Simulation summary

We ran r2SCAN+rVV10 on monoclinic Cs1 Pa1 Rb2 S4 (C2/m, #12) and found that its formation energy is -1.70 eV per atom. When orthorhombic In4 Mg5 Zn2 (Pbam, #55) is calculated with DFT-r2SCAN, the mean Bader charge (Mg) is 1.49 e, the mean Bader charge (Zn) is -1.46 e and the mean Bader charge (In) is -1.13 e. We ran DFT-r2SCAN on monoclinic Cu1 Se4 Ti2 (C2/m, #12) and found that its resistivity times mean free path along worst axis is 234 ×10⁻¹⁶ Ω m². We ran r2SCAN + spin-orbit coupling on trigonal Cl6 Cs1 Li1 Pb1 (P312, #149) and found that its valence spin splitting is 13 meV, its valence spin splitting coefficient α is 0.06 eV Å and its conduction spin splitting is 0.00 meV.